First-principles data

| Compound | System | Functional | Remark | Zero-point correction to the activation energy of permeation (from triplet O2 gas) [eV] |
|---|---|---|---|---|
| excess oxygen atom in a-Ti₃₇Al₂₇C₃₆ | mean of the model structures | r²SCAN | not checked against measurements; a learned potential made the glass | 0.02 |